DFT results

With r2SCAN+rVV10, we obtain for HfLa$_{3}$As$_{4}$ (#65) a C44 of 36.0 GPa, a C55 of 86.5 GPa and a C66 of 37.0 GPa.
Calculations on bilayer Ruddlesden–Popper LNO327 (#63) with r2SCAN+U yield a C44 of 83.7 GPa, a C55 of 66.3 GPa and a C66 of 63.9 GPa.
With DFT (r2SCAN), we obtain for Rb$_{2}$HAsO$_{4}$·2H$_{2}$O (#14) a C44 of 8.2 GPa, a C55 of 15.8 GPa, a C66 of 0.2 GPa, a C15 of 7.6 GPa, a C25 of -2.9 GPa and a C35 of 8.3 GPa.
With DFT (r2SCAN), we obtain for Sc$_{2}$PS (#166) a C11 of 194 GPa, a C12 of 50.9 GPa, a C13 of 63.3 GPa, a C33 of 173 GPa, a C44 of 84.1 GPa and a C14 of 18.7 GPa.
With DFT (r2SCAN), we obtain for PdMgAg$_{2}$F$_{6}$ (#12) (remark: elastically unstable) a C11 of 82.5 GPa, a C12 of 43.8 GPa, a C13 of 49.2 GPa, a C22 of 108 GPa, a C23 of 79.4 GPa and a C33 of 149 GPa.
With r2SCAN+rVV10, we obtain for Se$_{2}$F (#1) a C45 of -3.0 GPa, a C46 of 5.1 GPa and a C56 of 4.4 GPa.
With DFT (r2SCAN), we obtain for NaMgCoH6 (F-43m) a C11 of 116 GPa, a C12 of 28.7 GPa and a C44 of 38.0 GPa.
Calculations on PdSiSb (#14) with DFT (r2SCAN) yield a C44 of 82.8 GPa, a C55 of 85.4 GPa, a C66 of 29.8 GPa, a C15 of 6.0 GPa, a C25 of -0.9 GPa and a C35 of -5.6 GPa.
With DFT (r2SCAN), we obtain for TiCuTeO$_{6}$ (#15) a C46 of 4.2 GPa.
Calculations on Sr2In2Sn3 (C2/m) with DFT (r2SCAN) yield a C46 of -4.1 GPa.
With DFT (r2SCAN), we obtain for CuZr$_{4}$Mg (#123) a C11 of 149 GPa, a C12 of 34.2 GPa, a C13 of 66.5 GPa, a C33 of 102 GPa, a C44 of 59.1 GPa and a C66 of 18.1 GPa.
Calculations on AgCa$_{3}$Sr (#8) with DFT (r2SCAN) yield a C44 of 14.7 GPa, a C55 of 6.1 GPa, a C66 of 12.2 GPa, a C15 of -2.2 GPa, a C25 of 0.1 GPa and a C35 of 2.2 GPa.
With DFT (r2SCAN), we obtain for VW2Mo2 (C2/m) a C44 of 135 GPa, a C55 of 145 GPa, a C66 of 129 GPa, a C15 of 15.3 GPa, a C25 of -25.3 GPa and a C35 of 11.5 GPa.
Calculations on Ga$_{2}$PtPdCa (#119) with DFT (r2SCAN) yield a C11 of 109 GPa, a C12 of 70.5 GPa, a C13 of 87.3 GPa, a C33 of 143 GPa, a C44 of 43.5 GPa and a C66 of 19.6 GPa.
Calculations on Bi3SbTe6 (P21/m) with r2SCAN+rVV10 yield a C44 of 2.8 GPa, a C55 of 11.1 GPa, a C66 of 19.2 GPa, a C15 of 4.1 GPa, a C25 of 5.0 GPa and a C35 of -3.7 GPa.
With DFT (r2SCAN), we obtain for MnPt2Sn4 (R-3m) a C11 of 142 GPa, a C12 of 72.3 GPa, a C13 of 61.7 GPa, a C33 of 176 GPa, a C44 of 46.4 GPa and a C14 of 0.8 GPa.
With DFT (r2SCAN), we obtain for Zn$_{5}$Sc$_{6}$Si (#65) a C44 of 74.1 GPa, a C55 of 79.2 GPa and a C66 of 24.4 GPa.
Calculations on CuRhLa$_{2}$ (#38) with DFT (r2SCAN) yield a C44 of 16.1 GPa, a C55 of 30.3 GPa and a C66 of 15.1 GPa.
With DFT (r2SCAN), we obtain for CuLaSe$_{2}$ (#14) a C11 of 83.1 GPa, a C12 of 46.1 GPa, a C13 of 42.6 GPa, a C22 of 129 GPa, a C23 of 42.5 GPa and a C33 of 105 GPa.
With r2SCAN+U, we obtain for Ca3Fe7Si6O24 (P1) a C44 of 75.3 GPa, a C55 of 81.0 GPa, a C66 of 82.0 GPa, a C14 of 0.0 GPa, a C15 of 0.5 GPa and a C16 of 0.8 GPa.
Calculations on RhV$_{5}$Si$_{2}$ (#115) with DFT (r2SCAN) yield a C11 of 388 GPa, a C12 of 146 GPa, a C13 of 118 GPa, a C33 of 465 GPa, a C44 of 119 GPa and a C66 of 129 GPa.
With r2SCAN+rVV10, we obtain for C4H8N4 (P21/c) a C11 of 36.4 GPa, a C12 of 8.9 GPa, a C13 of 7.9 GPa, a C22 of 13.9 GPa, a C23 of 9.4 GPa and a C33 of 21.1 GPa.
Calculations on C10H10N4OS (P-1) with r2SCAN+rVV10 yield a C45 of -0.7 GPa, a C46 of -3.2 GPa and a C56 of 2.0 GPa.
Calculations on Zr$_{4}$PS$_{5}$ (#12) with DFT (r2SCAN) yield a C11 of 187 GPa, a C12 of 41.6 GPa, a C13 of 21.5 GPa, a C22 of 169 GPa, a C23 of 56.3 GPa and a C33 of 118 GPa.